formula; symmetry; case; functional; computed bandgap [eV]
Ta2 W8 Zr1; C2/m; -; HISS; 0.00
Ca1 O6 P1 Pd1; P312; -2.4% (0001) biaxial strain; r2SCAN; 0.00
C2 Hf2 Mo1 N1; Imm2; -; HSE06; 0.00
I4 Li2 Mg1; Imma; -; LDA; 2.25